DFT results

crystal, space group, case, theory, remark, DOS near EF (about ±0.4 eV) [states/eV per atom]
trigonal Ti3Co3GeSi2, P31m, "Ni at the Si position (Ni_Si), 1 in every 6 substituted", GGA-PBEsol, "doubtful: the average over energy may be far from the value at the Fermi level itself, and can even change the other way", 0.767
rhombohedral Al5N2P2As, R3m, "neutral Cu interstitial (Cu_i), 30-site supercell", AM05, -, 0.141